According to hybrid DFT (HSE06), In substituting for Si in wadsleyite (Mg2SiO4) (Imma) (1 in 4) has a calculated widest gap near the Fermi level of 3.611 eV, a calculated gap between filled and empty levels of 1.641 eV, a net spin moment of the cell of 1 μB and a largest spin moment on one atom of 0.756 μB. Experiment gives undoped Mg2SiO4 (forsterite, Pnma) a band gap of 8.8 eV (298 K, approximate value). At the v2-sregTM level, a Bi substitutional on Te (next to 2 V and 1 Zr) in a sheet of V2ZrTe6 (1 in every 18 substituted) (remark: doubtful) shows a work function of 5.00 eV. At the DFT (r2SCAN) level, a (100)-oriented Zn3CdMgTe5 surface (Imm2) (d_slab = 4.4 Å) shows a surface energy of 0.26 J/m2. At the DFT (r2SCAN) level, ThCr2Si2-type Co2RbSe2 shows a volume of 21.9 Å³/atom.